[MACE-MPA-0 (machine-learned potential)] BaSrHfTaO6 (F-43m): ΔE_f = -3.25 eV/atom
[r²SCAN] HfZr2CrN4 (C2/m): ΔE_f = -1.64 eV/atom
[PBE+U] Sr3HfMn2O9 (P-3m1): ΔE_f = -2.87 eV/atom
[GGA-PBE] In3P2Sb (P3m1) (remark: doubtful: it includes the strain energy of another functional's geometry): ΔE_f = -0.16 eV/atom